Simulation summary

Compound, Theory, Bulk bandgap retention at the surface with a semilocal functional [%]
pyroxene-type BiGaO₃, derived from a search for surface states (r2SCAN), 100